DFT results

Compound, Functional, Remark, Highest zone-center phonon [cm⁻¹]
magnesiotaaffeite-2N'2S (Mg₃BeAl₈O₁₆), DFT (r2SCAN), without LO-TO splitting, 986